DFT results

Crystal & Symmetry & System & Theory & Remark & Result \\
\hline
wurtzite ZnO doped with Zr (2.08% of cation sites), charge-compensated by cation vacancies (2.08% of cation sites) & - & stress-free, one quasi-random Zn46ZrO48 cell, lowest unconstrained path found for polarization reversal in 48 formula units & LDA & not checked against measurements & ΔE$_{sw}$ (switching barrier) 56.2 meV per formula unit \\
a single Mn adatom at a B step (with a triangular microfacet) of Ag(111) & - & - & transition-state theory on r2SCAN+rVV10 & this method missed its lab check on barriers; the prefactor is assumed, and may be tenfold off; only a scale, as the barrier is under 3 kT & frequency per pathway of exchange descent at the step edge at 100 °C 1.2e+11 s⁻¹; frequency per pathway of exchange descent at the step edge at 250 °C 2.6e+11 s⁻¹; frequency per pathway of exchange descent at the step edge at 400 °C 3.9e+11 s⁻¹ \\
silicon & - & $\mathrm{Au_{Si}}$–$\mathrm{Sb_{Si}}$ pair, charge +1, spin 1/2, about Cs symmetry, nucleus: Si with 4 Si at 2.35 to 2.36 Å, 3.77 Å from the atom with the most spin, mean of 2 alike & PBEsol on HSE06 geometries & the ground state is unsure; the isotropic part lacks core polarization & Fermi-contact hyperfine coupling a for silicon-29 -16.8 MHz; silicon-29 dipolar hyperfine coupling constant (A∥ − A$_{iso}$)/2 -4.16 MHz \\
orthorhombic Hf$_{0.5}$Zr$_{0.5}$O$_{2}$(100) film on an amorphous SiO$_{2}$ substrate & - & interstitial H (charge +1; 1.0 Å into the amorphous SiO2 from the interface; nearest its centre are H at 0.0 Å, O at 1.0 Å and O at 2.1 Å) in a stack & PBEsol on HSE06 geometries & atoms' shifts narrowly missed their lab check; one small model of the interface; the alloy is an ordered stand-in & initial-state contribution to the defect-induced O 1s binding-energy shift ΔE$_{B}$ of an individual atom 3.2 Å from the defect center (algebraically largest of 3 distinct shifts at that distance) 0.34 eV; initial-state shift in the 2p binding energy of one silicon atom caused by the defect centered 3.3 Å away 0.17 eV; initial-state shift in the 1s binding energy of one oxygen atom caused by the defect centered 3.5 Å away 0.17 eV \\
a-InGaZnO (In:Ga:Zn = 10:1:1) & - & O atom (bonded to 3 In; to 4 In without the defect; 2.64 Å from the defect) at an O vacancy (charge +2; the missing O was bonded to 4 In; nearest metals In at 2.3 Å, In at 2.5 Å, In at 2.5 Å, In at 3.1 Å and In at 3.6 Å) & HSE06 on r2SCAN geometries & such values missed their lab check; a learned potential made the glass; the sign means little, as η is near 1 & ¹⁷O C_Q -4.05 MHz \\
an O vacancy with added F near the interface of amorphous La2O3 on amorphous SiO2 & - & 3.1 Å into the amorphous La2O3 from interface 1 & HSE06 & one site in one model; this method missed its lab check & isotropic hyperfine coupling constant A$_{iso}$ of the 139La nucleus with the most spin density, charge state 0 154.8 MHz \\
a-HfO$_{2}$ on a-In$_{3}$GaZn$_{2}$O$_{8}$ & - & O atom (bonded to 1 H at 0.96 Å, 1 Zn at 2.07 Å and 2 Hf at 2.28 to 2.53 Å; bonded to the added H; 0.3 Å into the amorphous In3GaZn2O8 from the interface) at N on O's site with added H (charge +6; 1.2 Å into the amorphous In3GaZn2O8 from the interface) in a stack & HSE06 & one small model of the interface; includes a wider rearrangement of the stack; atoms move off their sites & q_O (IAO, ground state) -0.89 e \\
rutile TiO2 with 1 Pb for Ti and 2 F for O in 16 formula units & - & lowest arrangement found, stress-free, space group C2, the ideal rutile cell's axes a ≤ b & PBEsol & the same calculation in r2SCAN+rVV10 missed its lab check; the rutile cell can't hold a distortion that may lower it; the cell is polar, so this may be a frozen ferroelectric's response; undoped rutile TiO2 comes out much too soft & polar soft-mode frequency ω$_{SM}$ along a 55 cm-1; soft-mode frequency along the b axis 55 cm-1; soft-mode frequency along the c axis 38 cm-1 \\
α-cristobalite SiO$_{2}$(101) with 4.9 single Si-OH groups per nm² & - & reaction O-Ni(C5H5)* + N2H4 → O-Ni(NHNH2)* + CpH (co-reactant's ligand exchange; following O-H* + NiCp2 → O-Ni(C5H5)* + CpH; the grafted Ni is bonded to one O of the surface), 1.63 nm² cell & r2SCAN+rVV10 & not checked against measurements & E$_{ads}$ of the unreacted molecule (negative = bound) -1.26 eV; energy of reaction between isolated reactants and isolated products 0.51 eV; product-complex energy relative to the separated reactants (products adsorbed, not yet desorbed) 0.25 eV; energy needed to release the adsorbed product into the gas phase 0.26 eV \\
gallium nitride & - & $\mathrm{Mn_{Ga}}$–$\mathrm{Sc_{Ga}}$ pair, charge +2, spin 1, about Cs symmetry, nucleus: Sc with 4 N at 2.04 to 2.14 Å, part of the defect, 3.18 Å from the atom with the most spin & r2SCAN on HSE06 geometries & - & net spin within the atom's Voronoi cell 0.012 electrons \\
anatase TiO2 & I41/amd & vacancy of Ti, net spin 2 μB at charge 0 and 1 μB at charge -1, in a metastable form at charge 0 & r2SCAN & one charge is never the lowest (negative U) & mass-weighted displacement ΔQ between charge states 0 and -1 8.42 amu^½ Å; ΔR$_{max}$ between charge states 0 and -1 1.47 Å \\
t-phase Hf$_{0.5}$Zr$_{0.5}$O$_{2}$ (P42/nmc) with 6.25% K (cation-site basis) and 4.69% compensating O vacancies (O-site basis) & - & stress-free, one quasi-random Hf15Zr15K2O61 cell & HSE06 & not checked against measurements; the tetragonal cell is distorted, and is tetragonal only on average & smallest pseudocubic lattice constant 5.118 Å; intermediate-length cell edge in the pseudocubic setting 5.121 Å; pseudocubic long-axis length 5.164 Å \\